Calculated properties

| Formula | Symmetry | System | Method | Result |
|---|---|---|---|---|
| CaCuP | P63/mmc | start: PBEsol | G₀W₀@PBEsol | lifetime of electrons at 2 eV by G0W0 from PBEsol 8.1 fs; inelastic mean free path of electrons at 2 eV by G0W0 from PBEsol 3.5 nm; lifetime of holes at 2 eV by G0W0 from PBEsol 8.7 fs; inelastic mean free path of holes at 2 eV by G0W0 from PBEsol 3.4 nm; inelastic mean free path of electrons at 5 eV by G0W0 from PBEsol 0.9 nm |
| GaAl2C | P63/mmc | start: PBEsol | G₀W₀@PBEsol | lifetime of electrons at 2 eV by G0W0 from PBEsol 16.1 fs; inelastic mean free path of electrons at 2 eV by G0W0 from PBEsol 18.0 nm; lifetime of holes at 2 eV by G0W0 from PBEsol 7.4 fs; inelastic mean free path of holes at 2 eV by G0W0 from PBEsol 5.5 nm; inelastic mean free path of electrons at 5 eV by G0W0 from PBEsol 2.7 nm |
| gamma-Fe23C6 | - | - | G₀W₀@PBEsol | lifetime of electrons at 2 eV by G0W0 from PBEsol 2.8 fs; inelastic mean free path of electrons at 2 eV by G0W0 from PBEsol 0.3 nm; inelastic mean free path of electrons at 5 eV by G0W0 from PBEsol 0.3 nm; lifetime of holes at 2 eV by G0W0 from PBEsol 2.9 fs; inelastic mean free path of holes at 2 eV by G0W0 from PBEsol 0.2 nm; ratio of majority to minority electrons' paths at 2 eV by G0W0 from PBEsol 7.2 |
| Co2Pt | Pnma | - | G₀W₀@PBEsol | lifetime of electrons at 2 eV by G0W0 from PBEsol 2.8 fs; inelastic mean free path of electrons at 2 eV by G0W0 from PBEsol 2.5 nm; inelastic mean free path of electrons at 5 eV by G0W0 from PBEsol 1.5 nm; lifetime of holes at 2 eV by G0W0 from PBEsol 2.1 fs; inelastic mean free path of holes at 2 eV by G0W0 from PBEsol 0.4 nm; ratio of majority to minority electrons' paths at 2 eV by G0W0 from PBEsol 10.1 |
| Ti5Nb3 | P4/mmm | start: PBEsol | G₀W₀@PBEsol | lifetime of electrons at 2 eV by G0W0 from PBEsol 3.8 fs; inelastic mean free path of electrons at 2 eV by G0W0 from PBEsol 1.5 nm; lifetime of holes at 2 eV by G0W0 from PBEsol 2.6 fs; inelastic mean free path of holes at 2 eV by G0W0 from PBEsol 0.8 nm; inelastic mean free path of electrons at 5 eV by G0W0 from PBEsol 0.5 nm |
| L12 FeNi3 | - | - | G₀W₀@PBEsol | lifetime of electrons at 2 eV by G0W0 from PBEsol 3.4 fs; inelastic mean free path of electrons at 2 eV by G0W0 from PBEsol 3.3 nm; inelastic mean free path of electrons at 5 eV by G0W0 from PBEsol 1.5 nm; lifetime of holes at 2 eV by G0W0 from PBEsol 2.5 fs; inelastic mean free path of holes at 2 eV by G0W0 from PBEsol 0.5 nm; ratio of majority to minority electrons' paths at 2 eV by G0W0 from PBEsol 10.4 |
| D019 Fe3Ge | P63/mmc | - | G₀W₀@PBEsol | lifetime of electrons at 2 eV by G0W0 from PBEsol 2.6 fs; inelastic mean free path of electrons at 2 eV by G0W0 from PBEsol 0.9 nm; inelastic mean free path of electrons at 5 eV by G0W0 from PBEsol 1.0 nm; lifetime of holes at 2 eV by G0W0 from PBEsol 2.9 fs; inelastic mean free path of holes at 2 eV by G0W0 from PBEsol 0.4 nm; ratio of majority to minority electrons' paths at 2 eV by G0W0 from PBEsol 9.7 |
| Pd4Pt4Sn | I4/mmm | start: PBEsol | G₀W₀@PBEsol | lifetime of electrons at 2 eV by G0W0 from PBEsol 6.3 fs; inelastic mean free path of electrons at 2 eV by G0W0 from PBEsol 5.4 nm; lifetime of holes at 2 eV by G0W0 from PBEsol 2.4 fs; inelastic mean free path of holes at 2 eV by G0W0 from PBEsol 0.6 nm; inelastic mean free path of electrons at 5 eV by G0W0 from PBEsol 1.84 nm |
| SrGa3Ge | I4mm | start: PBEsol | G₀W₀@PBEsol | lifetime of electrons at 2 eV by G0W0 from PBEsol 10.6 fs; inelastic mean free path of electrons at 2 eV by G0W0 from PBEsol 7.8 nm; lifetime of holes at 2 eV by G0W0 from PBEsol 10.3 fs; inelastic mean free path of holes at 2 eV by G0W0 from PBEsol 6.3 nm; inelastic mean free path of electrons at 5 eV by G0W0 from PBEsol 1.5 nm |
| TiMn2B4 | Immm | - | G₀W₀@PBEsol | lifetime of electrons at 2 eV by G0W0 from PBEsol 5.2 fs; inelastic mean free path of electrons at 2 eV by G0W0 from PBEsol 1.4 nm; inelastic mean free path of electrons at 5 eV by G0W0 from PBEsol 0.5 nm; lifetime of holes at 2 eV by G0W0 from PBEsol 4.4 fs; inelastic mean free path of holes at 2 eV by G0W0 from PBEsol 1.2 nm; ratio of majority to minority electrons' paths at 2 eV by G0W0 from PBEsol 2.9 |
| A15 Mo3Al | - | start: PBEsol | G₀W₀@PBEsol | lifetime of electrons at 2 eV by G0W0 from PBEsol 9.9 fs; inelastic mean free path of electrons at 2 eV by G0W0 from PBEsol 3.7 nm; lifetime of holes at 2 eV by G0W0 from PBEsol 10.2 fs; inelastic mean free path of holes at 2 eV by G0W0 from PBEsol 3.1 nm; inelastic mean free path of electrons at 5 eV by G0W0 from PBEsol 1.1 nm |
| Ca2HgTl | Fm-3m | start: PBEsol | G₀W₀@PBEsol | lifetime of electrons at 2 eV by G0W0 from PBEsol 7.1 fs; inelastic mean free path of electrons at 2 eV by G0W0 from PBEsol 2.6 nm; lifetime of holes at 2 eV by G0W0 from PBEsol 2.1 fs; inelastic mean free path of holes at 2 eV by G0W0 from PBEsol 1.6 nm; inelastic mean free path of electrons at 5 eV by G0W0 from PBEsol 0.4 nm |
| ScCrMn | Amm2 | start: PBEsol | G₀W₀@PBEsol | lifetime of electrons at 2 eV by G0W0 from PBEsol 4.7 fs; inelastic mean free path of electrons at 2 eV by G0W0 from PBEsol 0.6 nm; lifetime of holes at 2 eV by G0W0 from PBEsol 2.8 fs; inelastic mean free path of holes at 2 eV by G0W0 from PBEsol 0.3 nm; inelastic mean free path of electrons at 5 eV by G0W0 from PBEsol 0.3 nm |
| Pd2BiTe | P-6m2 | start: PBEsol | G₀W₀@PBEsol | lifetime of electrons at 2 eV by G0W0 from PBEsol 7.2 fs; inelastic mean free path of electrons at 2 eV by G0W0 from PBEsol 4.9 nm; lifetime of holes at 2 eV by G0W0 from PBEsol 7.7 fs; inelastic mean free path of holes at 2 eV by G0W0 from PBEsol 1.8 nm; inelastic mean free path of electrons at 5 eV by G0W0 from PBEsol 2.0 nm |
| B2 CoGa | Pm-3m | start: PBEsol | G₀W₀@PBEsol | lifetime of electrons at 2 eV by G0W0 from PBEsol 4.5 fs; inelastic mean free path of electrons at 2 eV by G0W0 from PBEsol 4.2 nm; lifetime of holes at 2 eV by G0W0 from PBEsol 2.6 fs; inelastic mean free path of holes at 2 eV by G0W0 from PBEsol 0.5 nm; inelastic mean free path of electrons at 5 eV by G0W0 from PBEsol 2.6 nm |
| In3Te2 | R-3m | start: PBEsol | G₀W₀@PBEsol | lifetime of electrons at 2 eV by G0W0 from PBEsol 10.3 fs; inelastic mean free path of electrons at 2 eV by G0W0 from PBEsol 9.6 nm; lifetime of holes at 2 eV by G0W0 from PBEsol 8.8 fs; inelastic mean free path of holes at 2 eV by G0W0 from PBEsol 5.5 nm; inelastic mean free path of electrons at 5 eV by G0W0 from PBEsol 2.1 nm |
| YNi2B2C (yttrium nickel borocarbide) | I4/mmm | start: PBEsol | G₀W₀@PBEsol | lifetime of electrons at 2 eV by G0W0 from PBEsol 6.9 fs; inelastic mean free path of electrons at 2 eV by G0W0 from PBEsol 4.2 nm; lifetime of holes at 2 eV by G0W0 from PBEsol 6.0 fs; inelastic mean free path of holes at 2 eV by G0W0 from PBEsol 1.09 nm; inelastic mean free path of electrons at 5 eV by G0W0 from PBEsol 1.2 nm |
| B2 NiAl | Pm-3m | start: PBEsol | G₀W₀@PBEsol | lifetime of electrons at 2 eV by G0W0 from PBEsol 9.5 fs; inelastic mean free path of electrons at 2 eV by G0W0 from PBEsol 6.5 nm; lifetime of holes at 2 eV by G0W0 from PBEsol 4.9 fs; inelastic mean free path of holes at 2 eV by G0W0 from PBEsol 0.86 nm; inelastic mean free path of electrons at 5 eV by G0W0 from PBEsol 3.2 nm |
| Hf5N2 | C2/c | start: PBEsol | G₀W₀@PBEsol | lifetime of electrons at 2 eV by G0W0 from PBEsol 4.6 fs; inelastic mean free path of electrons at 2 eV by G0W0 from PBEsol 1.0 nm; lifetime of holes at 2 eV by G0W0 from PBEsol 2.5 fs; inelastic mean free path of holes at 2 eV by G0W0 from PBEsol 0.53 nm; inelastic mean free path of electrons at 5 eV by G0W0 from PBEsol 0.4 nm |
| InTa2Se4 | Imm2 | start: PBEsol | G₀W₀@PBEsol | lifetime of electrons at 2 eV by G0W0 from PBEsol 8.5 fs; inelastic mean free path of electrons at 2 eV by G0W0 from PBEsol 2.6 nm; lifetime of holes at 2 eV by G0W0 from PBEsol 5.6 fs; inelastic mean free path of holes at 2 eV by G0W0 from PBEsol 1.63 nm; inelastic mean free path of electrons at 5 eV by G0W0 from PBEsol 0.8 nm |
| Fe13Si3 | Pm-3m | - | G₀W₀@PBEsol | lifetime of electrons at 2 eV by G0W0 from PBEsol 3.6 fs; inelastic mean free path of electrons at 2 eV by G0W0 from PBEsol 1.0 nm; inelastic mean free path of electrons at 5 eV by G0W0 from PBEsol 0.8 nm; lifetime of holes at 2 eV by G0W0 from PBEsol 2.6 fs; inelastic mean free path of holes at 2 eV by G0W0 from PBEsol 0.3 nm; ratio of majority to minority electrons' paths at 2 eV by G0W0 from PBEsol 9.4 |